{"formula": "Rb4CuSi2O7", "sg": "P-1, no. 2", "case": "S substituting for O (site 3 of 4), site fraction 1/14", "xc": "DFT (PBEsol)", "substitution energy [eV]": 2.57}